rhombohedral BiAlSe₃ (bismuth aluminum selenide) (space group R3m) by HSE06+D3(BJ) → calculated smallest valence-to-conduction band gap at the same k-point 1.208 eV, hole eff. mass (directional harmonic avg.) 0.311 m_0